1. sublimation 1/2 Al2(C9H14N2)2(Me)2(s) → AlC10H17N2(g) (C9H14N2 has SMILES CC(C)(C)[N-]Cc1ccc[n-]1), crystalline molecular solid, C2/c symmetry, primitive-cell Z = 4: r2SCAN+rVV10//rev-vdW-DF2 (remark: the same calculation in rev-vdW-DF2 missed its lab check on differences between like compounds) static sublimation energy (no vibrations) 205.0 kJ/mol, sublimation enthalpy at 298 K (estimated as the static energy minus 2RT) 200.0 kJ/mol
2. solid Cr(C8H12BN)(CO)3 (C8H12BN has SMILES C1=CB2CCCCN2C=C1), crystalline molecular solid, P21/c symmetry, primitive-cell Z = 4: r2SCAN-D4//rev-vdW-DF2 (remark: the same calculation in rev-vdW-DF2 missed its lab check on differences between like compounds) static sublimation energy (no vibrations) 112.1 kJ/mol, sublimation enthalpy at 298 K 106.3 kJ/mol, D4 dispersion part of the static sublimation energy 61.2 kJ/mol
3. sublimation 1/2 Cr2(C11H19N2)4(s) → CrC22H38N4(g) (C11H19N2 has SMILES CC(C)(C)c1cc(C(C)(C)C)[n-]n1), crystalline molecular solid, P2/c symmetry, primitive-cell Z = 4: r2SCAN+rVV10//rev-vdW-DF2 (remark: the same calculation in rev-vdW-DF2 missed its lab check on differences between like compounds; the crystal's bond lengths may be wrong, to judge by measurements) static sublimation energy (no vibrations) 228.1 kJ/mol, sublimation enthalpy at 298 K (estimated as the static energy minus 2RT) 223.1 kJ/mol
4. solid Fe(C5H4Cl)(C5H5) (C5H4Cl has SMILES Clc1cc[cH-]c1), P21/c molecular crystal, primitive cell of 8 formula units, disorder represented by an ordered model: r2SCAN-D4//rev-vdW-DF2 (remark: the same calculation in rev-vdW-DF2 missed its lab check on differences between like compounds) static sublimation energy (no vibrations) 77.0 kJ/mol, sublimation enthalpy at 298 K (estimated as the static energy minus 2RT) 72.0 kJ/mol, D4 dispersion part of the static sublimation energy 48.7 kJ/mol
5. sublimation 1/2 Cd2(C12H28NP2Se2)2(Me)2(s) → CdC13H31NP2Se2(g) (C12H28NP2Se2 has SMILES CC(C)P(=[Se])(N=P([Se-])(C(C)C)C(C)C)C(C)C), P1̄ molecular crystal with 1 formula unit in the primitive unit cell: PBE0-D4//rev-vdW-DF2 (remark: the same calculation in rev-vdW-DF2 missed its lab check on differences between like compounds) static sublimation energy (no vibrations) 137.8 kJ/mol, sublimation enthalpy at 298 K 133.6 kJ/mol
6. solid Sm(diglyme)(hfac)3, P21/c molecular crystal, primitive cell of 4 formula units, disorder represented by an ordered model: rev-vdW-DF2 (remark: this method missed its lab check on differences between like compounds; this functional's sublimation energies depend on the pseudopotentials) static sublimation energy (no vibrations) 156.4 kJ/mol, sublimation enthalpy at 298 K (estimated as the static energy minus 2RT) 151.4 kJ/mol, energy to separate the crystal into unrelaxed molecules 176.2 kJ/mol, energy change of a free molecule on relaxing from its shape in the crystal -19.8 kJ/mol
7. the sublimation La2(C5H4Me)4(OiPr)2(s) → La2(C5H4Me)4(OiPr)2(g), molecular crystal, space group P21/c, 2 formula units per primitive cell, hypothetical packing copied from the Y analogue: r2SCAN-D4//rev-vdW-DF2 (remark: the same calculation in rev-vdW-DF2 missed its lab check on differences between like compounds) static sublimation energy (no vibrations) 152.1 kJ/mol, sublimation enthalpy at 298 K (estimated as the static energy minus 2RT) 147.2 kJ/mol, D4 dispersion part of the static sublimation energy 95.7 kJ/mol